First-principles data

Calculations on NiAu$_{3}$In$_{8}$ (Pm-3m, cubic) with LDA (remark: doubtful) yield an energy of mixing from AuIn2 and NiIn2 in the Fm-3m structure of 3.112 meV/atom.